Computed values

At the GGA-PBE level, a (11-20) slab of rhombohedral Al2GaInP4 (R3m, rhombohedral) (3.9-Å-thick slab) (remark: doubtful: it includes the strain energy of another functional's geometry) shows a surface energy per unit area of 0.60 J m⁻².